First-principles data

Q: What does r2SCAN give for an orthorhombic calcium metagermanate perovskite(111) slab (remark: from the mean of two faces 0.5 eV apart; about 1.1 eV more on a face of like energy)?
A: The semilocal ionization energy is 6.10 eV and the E_vac − E_CBM (semilocal DFT) is 3.13 eV.

Task: estimate the r2SCAN+rVV10 result for the (001) surface of Lu2Be2SiO7 in P-421m.
Answer: semilocal ionization energy 3.38 eV and E_vac − E_CBM (semilocal DFT) -2.20 eV

Task: estimate the r2SCAN result for a monoclinic strontium orthosilicate(001) slab (remark: about 1.2 eV more on a face of like energy).
Answer: semilocal ionization energy 4.46 eV

Task: estimate the r2SCAN result for an antiferroelectric lead zirconate(001) slab.
Answer: semilocal ionization energy 5.18 eV and E_vac − E_CBM (semilocal DFT) 1.91 eV

Task: estimate the r2SCAN+rVV10 result for the (100) surface of CoAl2O4 in Fd-3m (atoms: relaxed in HSE06).
Answer: semilocal ionization energy 4.73 eV and E_vac − E_CBM (semilocal DFT) 2.46 eV

Task: estimate the r2SCAN result for the (110) surface of MgO in F-43m (atoms: as cut).
Answer: semilocal ionization energy 5.78 eV and E_vac − E_CBM (semilocal DFT) 1.45 eV
As measured, MgO (Fm-3m) has an ionisation energy of 6.7 eV (MIES) and an electron affinity of 0.85 eV.

Q: What does r2SCAN+rVV10 give for an Ag₂MgSiTe₄(102) slab in I-4 (remark: a learned potential puts a cut that couldn't be used 0.07 J/m² lower)?
A: The semilocal ionization energy is 5.53 eV and the E_vac − E_CBM (semilocal DFT) is 4.20 eV.

Task: estimate the r2SCAN result for a PbZrO₄(010) slab in P2/c.
Answer: semilocal ionization energy 7.24 eV and E_vac − E_CBM (semilocal DFT) 4.94 eV

Task: estimate the r2SCAN+rVV10 result for a corundum-type indium oxide(01-12) slab in R-3c.
Answer: semilocal ionization energy 6.58 eV and E_vac − E_CBM (semilocal DFT) 4.76 eV
When In2O3 (Ia-3) is measured, the ionisation energy is 8.15 eV and the electron affinity is 4.5 eV.

Q: What does r2SCAN+rVV10 give for an ErBiO₃(001) slab in Ibca (against: water) (remark: about 0.9 eV more on a face of like energy; a learned potential puts a cut that couldn't be used 0.12 J/m² lower; 4f levels left out)?
A: The semilocal ionization energy is 3.88 eV and the E_vac − E_CBM (semilocal DFT) is 1.30 eV.

Q: What does r2SCAN+rVV10 give for a La₃NbO₄Br₆(10-10) slab in P6₃/m?
A: The semilocal ionization energy is 7.94 eV and the E_vac − E_CBM (semilocal DFT) is 5.29 eV.

Q: What does r2SCAN+U+rVV10 give for a Ca₂Mn₃O₈(100) slab in C2/m?
A: The semilocal ionization energy is 3.12 eV and the E_vac − E_CBM (semilocal DFT) is 1.07 eV.

Task: estimate the r2SCAN+rVV10 result for the (110) surface of Ca2Ta2O7 in Fd-3m (remark: a learned potential puts a cut that couldn't be used 0.35 J/m² lower).
Answer: semilocal ionization energy 3.93 eV and E_vac − E_CBM (semilocal DFT) 1.16 eV

Q: What does r2SCAN+rVV10 give for a KLaTe₂(10-14) slab in R-3m (atoms: as cut)?
A: The semilocal ionization energy is 4.68 eV and the E_vac − E_CBM (semilocal DFT) is 2.77 eV.

Task: estimate the r2SCAN+rVV10 result for a CsYCdSe₃(010) slab in Cmcm.
Answer: semilocal ionization energy 3.30 eV and E_vac − E_CBM (semilocal DFT) 0.64 eV

Task: estimate the r2SCAN+rVV10 result for a brownmillerite dicalcium aluminate(010) slab.
Answer: semilocal ionization energy 6.43 eV and E_vac − E_CBM (semilocal DFT) 2.14 eV